m-HfO₂, pair made of S on the O site and Cu in an interstitial position, charge 0, spin 1/2, on the O site with 3 Hf at a mean 2.08 Å, about C1 symmetry, nucleus: Cu with 2 O at 1.98 to 2.31 Å, 1 S at 2.20 Å and 4 Hf at 2.65 to 2.84 Å, part of the defect and with the most spin | r2SCAN on HSE06 geometries (remark: this charge is never the stable one) | Voronoi atomic spin population ρ: 0.278 electrons
ordered Hf₀.₅Zr₀.₅O₂ (#7), pair made of Mg on the Hf site and Ta on the Hf site, polar orthorhombic phase, Hf and Zr in alternate (001) planes, charge -2, spin 1/2, about C1 symmetry, nucleus: Ta with 7 O at 2.01 to 2.31 Å, part of the defect and with the most spin | DFT-HSE06 | Voronoi atomic spin population ρ: 0.689 electrons | site-projected net spin of s character (PAW sphere): 0.085 electrons | integrated p spin density inside the atomic PAW sphere: 0.001 electrons | d-projected spin magnetization within the atom's PAW sphere: 0.686 electrons | atomic f spin population ρ_f (PAW sphere): 0.001 electrons